Calculated properties

Task: estimate the r2SCAN result for cubic In2O3.
Answer: cell length a 10.16 Å, density ρ 7.037 g/cm3, average distance from each atom to its closest neighbor 2.141 Å and shortest distance between indium and a neighbouring atom 2.136 Å
Experimentally, it has a = 10.117 Å (bixbyite) and a density of 7.17 g/cm³ (bixbyite, theoretical (X-ray) density).

Task: estimate the PBEsol result for SrGaGeH (space group P3m1).
Answer: cell length a 4.214 Å, lattice constant c 4.885 Å and density ρ 5.106 g/cm3